DFT results

DFT-r2SCAN predicts that YMgGa3 [I-4m2, No. 119] has a worst-axis ρ0λ of 18.0 ×10⁻¹⁶ Ω m².